DFT results

Cs₂Po₅ [C2/m, monoclinic], (001) face, 15.9 Å thick film / HSEsol / E_vac − E_CBM 3.10 eV
Ti6C5, (110) film, about 9 Å thick, with Nb for the outermost Ti / HSE06 / DOS near EF (about ±0.2 eV) 0.301 states/eV per atom / DOS spin polarization near EF 11.07 % / largest atomic spin magnetic moment 0.184 Bohr magnetons
ordered LaAl₀.₂₅In₀.₇₅Se₂ [Cm, monoclinic] / PBEsol / LaInSe₂–LaAlSe₂ mixing energy (Pmc21 endmembers as reference) 2.295 meV per atom
Mg₅AuZn₂ [I4/mcm, tetragonal] / PET-OMAD-S (machine-learned potential) / Hill shear modulus 26.75 GPa / E_Hill 68.43 GPa / C11 88.13 GPa / C12 46.58 GPa / C13 35.55 GPa / C33 63.75 GPa
LaAlGe2 [Cmcm], (001) surface, 7.1 Å film / r2SCAN (remark: doubtful) / DOS near EF (about ±0.2 eV) 0.360 states/eV per atom
BaCaMg [I4mm, tetragonal], neutral barium vacancy defect (VBa), 27 atoms per supercell, pure elements as reference / PBEsol / defect formation enthalpy ΔHf 1.45 eV
CuGeP₂ [I4̄2d, tetragonal], (110) face, 3.7 Å thick film / HSE06 (remark: doubtful: it includes the strain energy of another functional's geometry) / surface energy per unit area 0.74 J/m²
Hf₂PdCu [P4/mmm, tetragonal] / PET-MAD-S 1.6 (machine-learned potential) / average volume per atom 17.4 A^3/atom